Simulation summary

| Crystal | Symmetry | Case | Theory | Result |
|---|---|---|---|---|
| O1 Y3 Zr1 | Pm-3m | - | r2SCAN | formation energy -1.2 eV/atom |
| Mg1 Pd12 Zr3 | P4/mmm | - | r2SCAN | phonon-limited resistivity at 300 K along the best direction in r2SCAN, with any correction for spin-orbit coupling 9.48 μΩ cm |
| Be1 Mg1 P4 Sn2 | I-4 | (100) surface plane | r2SCAN | surface energy 0.9 J/m2 |
| Hf1 Lu1 N2 | R-3m | - | r2SCAN | shear modulus 179 GPa; Young's modulus 429 GPa |
| ordered InSb0.5P0.5 | I-42d | (211) surface plane | r2SCAN+rVV10 | surface energy 0.7 J/m2 |
| Sn4SbTe3 | R-3m | - | r2SCAN+rVV10 | volume 31 Å³/atom |
| HfTiN2 | P4/mmm | (110) surface | r2SCAN | surface energy 1.6 J/m2 |
| MoRu3 | P-6m2 | - | r2SCAN, quasi-harmonic to first order | mean linear thermal expansion at 300 K by r2SCAN 7.2 10⁻⁶/K; mean linear thermal expansion from 300 to 1000 K by r2SCAN 7.6 10⁻⁶/K; mean Grüneisen parameter at 300 K by r2SCAN 2.33; thermal pressure coefficient at 300 K by r2SCAN 6.64 MPa/K |